Calculated properties

* rhombohedral BaTiO3 (#160): DFT (PBE) frequency of the lowest Γ-point optical mode (negative values denote imaginary frequencies) 157.3 cm⁻¹, ⟨ε_∞⟩ 5.515, long-wavelength refractive index n_∞ averaged over polarisation directions 2.349, n_e − n_o -0.146; vs expt.: BaTiO3 (P4mm): electronic permittivity = 5.4, refractive index = 2.4 (average index); BaTiO3 (tetragonal, P4mm): size of the birefringence = 0.055 (single crystal, at 589 nm, 298 K)
* Al2NP (#156), +2.4% biaxial strain in the (0001) plane, other dimensions held: DFT (PBEsol) (remark: without LO-TO splitting) highest phonon wavenumber at q = 0 (without LO–TO splitting) 627 cm⁻¹
* hafnium niobium nitride HfNb2N3 (#164): DFT (PBEsol) density of states N(E) averaged over approximately E_F ± 0.2 eV 0.417 states/eV per atom
* SiGe (Cm): Tersoff (force field) θ_D^el 449.0 K
* TiWAs2 (Imm2), -0.5% biaxial strain in the (010) plane: PET-OMat-S (machine-learned potential) E_strained − E_unstrained 0.616 meV atom⁻¹, avg. in-plane stress (+ = tension) -1.151 GPa
* molybdenum sulfide MoS2 (#205), at 1.5 GPa: DFT (r2SCAN) density of states N(E) averaged over approximately E_F ± 0.4 eV 0.230 states/eV per atom, spin polarization around the Fermi energy 7.79 %, largest local magnetic moment (spin contribution) 1.973 Bohr magnetons
* BaPbZr2O6 (Pmm2): hybrid DFT (HSE06) calculated smallest direct gap 4.982 eV
* AgBS2 (#160): HSE06@PBE calculated smallest direct gap 1.486 eV
* RhAl2Ni intermetallic (#156): PET-OMat-S (machine-learned potential) compression modulus 141 GPa
* Hg2OI (C2/c), -0.8% uniaxial strain along [100]: DFT (LDA) E_strained − E_unstrained 0.303 meV atom⁻¹, uniaxial normal stress (compression negative) -0.465 GPa
* ordered ZnS0.6Se0.4 (#8), +3% uniaxial strain along [001]: DFT (r2SCAN) electron band mass 0.16 m0
* ordered In0.5Ga0.5S0.5Se0.5 (#156): PBE+D3(BJ) calculated smallest direct gap 0.697 eV
* TaVCN (#123): r2SCAN+rVV10 density of states N(E) averaged over approximately E_F ± 0.2 eV 0.533 states/eV per atom, average v_F 5.317 10⁵ m/s
* CaHF (F-43m): DFT (LDA) (remark: without LO-TO splitting) highest phonon wavenumber at q = 0 (without LO–TO splitting) 944 cm⁻¹
* ordered CdS0.5Se0.5 (#160): WC electron band mass 0.07 m0
* HfGeSiO6 (P2): hybrid DFT (HSE06) calculated smallest direct gap 6.329 eV
* ZrGeC2 (#186), at 6 GPa: DFT (PBE) cell volume per atom 14 Å3/atom
* tetragonal LaC2 (I4/mmm): DFT (PBEsol) density of states N(E) averaged over approximately E_F ± 0.2 eV 0.326 states/eV per atom, average v_F 7.484 10⁵ m/s, direction-averaged Drude plasma frequency 5.815 eV, free-carrier plasma energy in the ab plane 5.426 eV, c-axis Drude plasma frequency 6.523 eV, (ρλ)_avg over directions 12.16 10⁻¹⁶ Ω m²
* ScNbO4 (P-4m2), at 9 GPa: PET-OMat-S (machine-learned potential) (remark: without LO-TO splitting) highest phonon wavenumber at q = 0 (without LO–TO splitting) 665 cm⁻¹
* GeS2, sheet: DFT (PBEsol) (remark: without LO-TO splitting) highest phonon wavenumber at q = 0 (without LO–TO splitting) 465 cm⁻¹
* ordered InAs0.5Sb0.5 (#115): RPBE (remark: without LO-TO splitting) highest phonon wavenumber at q = 0 (without LO–TO splitting) 185 cm⁻¹
* titanium iridium oxide TiIrO4 (#14): DFT (r2SCAN) density of states N(E) averaged over approximately E_F ± 0.4 eV 0.364 states/eV per atom
* SnSi2Ge3 (#21), +1% biaxial strain in the (001) plane: HSE06@PBE calculated smallest direct gap 0.857 eV
* monoclinic NaOH, +2% biaxial strain in the (001) plane, other dimensions held: DFT (r2SCAN) frequency of the lowest Γ-point optical mode (negative values denote imaginary frequencies) -248.3 cm⁻¹, ⟨ε_∞⟩ 2.227, long-wavelength refractive index n_∞ averaged over polarisation directions 1.492; vs expt.: unstrained NaOH (orthorhombic, Cmcm): refractive index = 1.472 (at 589 nm, greatest principal value)